SnSi2CGe2 (Imm2); GGA-PBEsol; electronic density of states near the Fermi level (within about 0.2 eV): 0.238 states/eV per atom